r²SCAN+rVV10 gives a shorted capacitor of wurtzite AlN (0001) between MoSi2(110) electrodes (8 cation planes thick, tetragonal MoSi2 strained to fit the film, abrupt single-domain model, polarized from bottom to top, with one N moved from the film's outermost layer into the electrode at the bottom interface, one per 75 Å², neutral cell, planes counted from the interface that the polarization points away from) (remark: not checked against measurements; an electrode reconstructed) a defect-induced band shift in cation layer 7 with respect to the Fermi level of -0.02 eV and a defect-induced band shift in cation layer 8 with respect to the Fermi level of 0.01 eV.